Calculations on a freestanding sheet of TiOBr with DFT (LDA) yield an electronic DOS in a window of about ±0.2 eV centered on the Fermi energy of 0.511 states/eV per atom.